DFT results

According to r2SCAN-D4//rev-vdW-DF2, gaseous Zn2(C8H18NO)2(Et)2 in the saturated vapor over solid Zn2(C8H18NO)2(Et)2 (C8H18NO has SMILES CC(CC(C)(C)[O-])N(C)C) (molecular crystal, space group P-1, 1 formula unit per primitive cell) (remark: the same calculation in rev-vdW-DF2 missed its lab check on differences between like compounds; melting and decomposition are ignored; this method overstates metal-organics' vapor pressures, on average over tenfold) has a mole fraction (at the temperature where the vapor pressure is 1 Torr) of 1.